Simulation summary

At the r2SCAN+rVV10 with HSE06 band edges level, interstitial As in galena (PbS) (Fm-3m) (remark: a lower state may be missing; the guest may have taken a host atom's site; spin-orbit coupling matters here, and is left out; a charge may not be stable; this method missed its lab check) shows a transition level above valence band (+3/+1) of 0.28 eV and a transition level below conduction band (+3/+1) of 0.53 eV.
At the HISS level, the beryllium-vacancy pair (Be_Ga–Vac_N) in hexagonal gallium nitride (net spin 0 μB at charge +2 and 1 μB at charge +1) (remark: one charge is never the lowest (negative U); this method missed its lab check) shows a transition level above valence band (+2/+1) of 1.59 eV and a transition level below conduction band (+2/+1) of 2.47 eV.
At the dielectric-dependent range-separated hybrid r2SCAN level, an adatom of Al on free-standing monolayer antimonene (buckled honeycomb) (remark: such values missed their lab check) shows a transition level above valence band (+1/0) of 0.40 eV, a transition level below conduction band (+1/0) of 2.13 eV, a transition level relative to the vacuum level (+1/0) of -5.23 eV, a transition level above valence band (0/-1) of 1.73 eV, a transition level below conduction band (0/-1) of 0.80 eV and a transition level relative to the vacuum level (0/-1) of -3.90 eV.
According to HSE06 + a hydrogenic model with r2SCAN's band mass, interstitial Li in InAlP2 (P-4m2) (remark: a lower state may be missing; this method missed its lab check) has a transition level above valence band (+1/0) of 2.22 eV and a transition level below conduction band (+1/0) of 0.05 eV.
According to DD-RSH-CAM, a molybdenum substitutional on tin (Mo_Sn) in α-tin monoxide (P4/nmm) (remark: an unsure finite-size correction; less sure for a partly filled d or f shell; a charge may not be stable; the host's gap may be too wide; this method missed its lab check) has a transition level above valence band (+1/0) of 0.11 eV.
According to HISS, an oxygen vacancy defect (Vac_O) in zircon-type ZrSiO4 (net spin 0 μB at charge 0 and 1 μB at charge -1) (remark: this method missed its lab check) has a transition level above valence band (0/-1) of 6.51 eV and a transition level below conduction band (0/-1) of 0.91 eV.
According to HSE06 on r2SCAN geometries, low-density amorphous SiO2 with a single Co interstitial (mean over cells' lowest sites) (remark: not checked against measurements; the glass is a bond-switching model) has a transition level above valence band (+2/+1) of 2.68 eV, a transition level above valence band (+1/0) of 5.17 eV and a transition level above valence band (0/-1) of 5.75 eV.
At the r2SCAN+rVV10 with HSE06 band edges level, Bi on Sb's site in orthorhombic Sb2Se3 (Pnma) (on the 4c site with 6 Se neighbours at a mean 2.95 Å) (remark: spin-orbit coupling matters here, and is left out; a charge may not be stable) shows a transition level above valence band (+2/0) of 0.12 eV and a transition level below conduction band (+2/0) of 1.30 eV.
At the DD-RSH-CAM level, Pt on Y's site in rhombohedral YOF (R-3m) (remark: spin-orbit coupling matters here, and is left out; less sure for a partly filled d or f shell; the host's gap may be too wide) shows a transition level above valence band (0/-1) of 3.08 eV and a transition level below conduction band (0/-1) of 5.45 eV.
According to HSE06, interstitial cobalt (Co_i) in HfZrO4 (HZO) (Cmmm) (remark: a lower state may be missing; less sure for a partly filled d or f shell; a charge may not be stable; the host's gap may be too narrow; this method missed its lab check) has a transition level above valence band (+4/+3) of 0.29 eV and a transition level below conduction band (+4/+3) of 5.07 eV.
At the DD-r2SCAN level, the aluminum-fluorine pair (Al_Si–F_C) in 4H-silicon carbide (P63mc) (in its lowest form at each charge) (remark: not checked against measurements) shows a transition level above valence band (+2/0) of 1.59 eV, a pressure coefficient of the transition level's height above the valence band (+2/0) of 2 meV/GPa and a pressure coefficient of the transition level's depth below the conduction band (+2/0) of 1 meV/GPa.
At the HSE06 level, an aluminum interstitial (Al_i) in wurtzite aluminum nitride (P63mc) (net spin 0 μB at charge +1 and 1 μB at charge 0) shows a transition level above valence band (+1/0) of 5.03 eV and a transition level below conduction band (+1/0) of 0.56 eV.
According to r²SCAN, the gallium-vacancy pair (Ga_Al–Vac_O) in corundum (alumina) (in its lowest form at each charge) (remark: its two charges lie on unlike sites or axes; not checked against measurements) has a transition level above valence band (+2/0) of 2.40 eV, a pressure coefficient of the transition level's height above the valence band (+2/0) of -16 meV/GPa and a pressure coefficient of the transition level's depth below the conduction band (+2/0) of 66 meV/GPa.
According to HSE06, interstitial molybdenum (Mo_i) in zinc blende gallium arsenide (F-43m) (net spin 2 μB at charge +2 and 1 μB at charge +1) has a transition level above valence band (+2/+1) of 0.37 eV and a transition level below conduction band (+2/+1) of 0.98 eV.
At the r2SCAN+rVV10 level, substitutional point defect Mo_N in an unsupported h-BN monolayer (remark: such values missed their lab check) shows a transition level above valence band (+1/0) of 0.35 eV, a transition level relative to the vacuum level (+1/0) of -5.69 eV, a transition level above valence band (0/-1) of 3.86 eV and a transition level relative to the vacuum level (0/-1) of -2.18 eV.
At the G0W0 from r2SCAN + r2SCAN relaxation energies level, interstitial N in InAl3P4 (P-43m) (an ordered alloy) (remark: a lower state may be missing; the host's gap may be too narrow; not converged with the cell's size; not checked against measurements) shows a transition level above valence band (+1/0) of 0.89 eV and a transition level above valence band (0/-1) of 1.48 eV.